DFT results

Within RPBE, Mn at the coincidence interface of Cu(111) with bcc Ta(110) (one solute atom per 0.78 nm², matched at 14:10 surface cells, rotated by 10.2°, Ta strained by 3.1% and -2.7%) (remark: not checked against measurements; an idealized interface, with no sites tried inside the Ta) is found to have a minimum segregation energy over all sites, relative to a substitutional site in bulk Cu (negative if bound) of -0.15 eV.
Within r2SCAN + T-matrix and Boltzmann transport, a copper-for-indium substitution (CuIn) in bixbyite indium(III) oxide (In site with S6 symmetry, neutral charge state, 2 unpaired electrons) (remark: this method missed its lab check; leaves out scattering by the defect's spin or reorientation) is found to have a defect concentration at which κ_latt(300 K) is 10% below its defect-free value of 2.7e+20 cm^-3.
a tantalum adatom on platinum (111) was studied in r2SCAN+rVV10 (remark: the program warned about an electronic state), where its shortest adatom–Pt bond length at the global-minimum site equals 2.36 Å, its height h at the preferred adsorption site, above the top atom of the clean surface equals 1.66 Å, its Bader charge at the most stable site equals 1.44 e, its size of the adatom's Hirshfeld spin moment at its lowest-energy binding site equals 0.00 Bohr magnetons and its energy cost of moving from the fcc to the hcp hollow equals 0.067 eV.
Within r²SCAN, interstitial H in amorphous In-Ga-Zn oxide (In:Ga:Zn = 4:2:3) (168-atom sample no. 2) (remark: a learned potential made the glass; the activation energy is too high, to judge by measurements) is found to have a migration energy for long-range transport measured from the global-minimum site, charge state +1 of 1.49 eV.